BLYP gives Mo₄IrRh₃ (I4/mmm, tetragonal) a calculated band-gap energy of 0.0 eV.
mBJ gives BeHgGeSe4 (I-4) a calculated band-gap energy of 1.7 eV.
PET-MAD-S 1.6 (machine-learned potential) predicts that Ca₂PdNiZn (Imm2, orthorhombic) (at 5 GPa) has a min. optical phonon freq. at Γ (imag. as negative) of 109.9 1/cm.
HSE06 predicts that Cd₄SnSe₅ (Imm2, orthorhombic) has a ρ_calc of 5.213 g/cc, a nearest-neighbor distance averaged over all atoms of 2.682 angstrom, a unit cell dimension a of 4.361 angstrom, a cell length b of 22.70 angstrom, a cell parameter along the c axis of 6.199 angstrom and a mean Se-site bond distance (CN = 4) of 2.717 angstrom.